formula; case; functional; remark; in-plane infrared intensity I_x + I_y per cell [km/mol]
OH-terminated α-cristobalite SiO₂(101) with 4.9 single Si-OH groups per nm²; "band of the Si-O stretch of OH bonded to Si (mixed with the motion of the slab's own bonds; bend of OH bonded to Si; the higher in wavenumber of 2 such; 6 modes per cell) at the reacting site after the step Hf-O-H* + HfCl4 → Hf-O-HfCl3* + HCl (earlier: HfCl4 binds at O-H and loses Cl as HCl, then H2O replaces the grafted group's Cl with OH, releasing HCl (three times)), cell area 1.6 nm²"; DFT-PBEsol; "not checked against measurements; the product may have lower forms; rough, from few k-points"; 300